DFT results

Calculations on rhombohedral zinc oxide in R3m with PBEsol yield a formation energy of -1.47 eV atom⁻¹. Experimentally, ZnO (wurtzite, P63mc) has a formation enthalpy of -83.2 kcal/mol.